Simulation summary

- Ag3 Tl1 [Fm-3m, cubic]: PBEsol (remark: doubtful: the cell and its end members may not have kept one structure) energy of mixing from Tl and Ag in the Im-3m structure 64.40 meV/atom